Compound	Method	Remark	Result
interface of Ga0.8125In0.1875N with AlN, coherently strained to (0001)-oriented Al0.1875Ga0.8125N	HSE06+SOC	-	electron barrier from the first layer into the second 1.93 eV; calculated first layer's gap 2.39 eV; calculated second layer's gap 5.18 eV
PbZrO3 (001) on AlP (100)	r2SCAN+rVV10 with HSE06 band edges	-	valence offset (film less substrate) -1.83 eV; conduction offset (film less substrate) -0.558 eV
NaCl (100) on KMgH3 (110), fit 2	r2SCAN+rVV10 with HSE06 band edges	-	valence offset (film less substrate) -1.91 eV; conduction offset (film less substrate) 1.16 eV
Ru (10-10) on BiOCl (001)	r2SCAN+rVV10	-	shortest distance across 2.39 Å; interface dipole 0.215 eV
KBr (100) on P (010)	r2SCAN+rVV10 with HSE06 band edges	-	valence offset (film less substrate) -2.12 eV; conduction offset (film less substrate) 3.00 eV
CaF2 (111) on NiCl2 (0001)	r2SCAN+rVV10 with HSE06 band edges	-	valence offset (film less substrate) -1.17 eV; conduction offset (film less substrate) 4.09 eV
SiO2 (100) (P4_12_12) on cubic HfO2 (110)	r2SCAN+rVV10 with HSE06 band edges	-	valence offset (film less substrate) -0.518 eV; conduction offset (film less substrate) 1.61 eV
Ir (111) on top of CuAlO2 (01−12)	r2SCAN+rVV10 with HSE06 band edges	-	electron barrier 2.15 eV
a-SiO2/Pb interface	r2SCAN with HSE06 band edges	a learned potential made the glass; doubtful	hole barrier 5.42 eV
NdGaO3 (100) on cubic LaAlO3 (110)	r2SCAN+rVV10	-	work of separation 3.68 J/m²; shortest distance across 1.88 Å; interface dipole 0.479 eV
F-43m GaP(110) on F-43m CdTe(110)	r2SCAN+rVV10	-	work of separation 0.549 J/m²; shortest distance across 2.48 Å; interface dipole 0.599 eV
Im-3m W(110) on I41/amd HfSiO4(110), fit 2	r2SCAN+rVV10	-	shortest distance across 2.06 Å; interface dipole 0.457 eV
R-3m Y2C(10-14) on Pbam Ti9Se2(100)	r2SCAN+rVV10	-	work of separation 2.58 J/m²; shortest distance across 2.05 Å; contact potential -1.18 eV
CuS2 (100) on rhombohedral Al2O3 (0001)	r2SCAN+rVV10	-	shortest distance across 2.46 Å; interface dipole -1.14 eV
MgBr2 (0001) on ThO2 (111), fit 2	r2SCAN+rVV10	-	work of separation 0.246 J/m²; shortest distance across 3.16 Å; interface dipole -0.211 eV
Cu3Sn (001) on BaZrO3 (100)	r2SCAN+rVV10 with HSE06 band edges	this method failed a lab check: a barrier's change between two metals on one substrate	electron barrier 1.28 eV; hole barrier 3.40 eV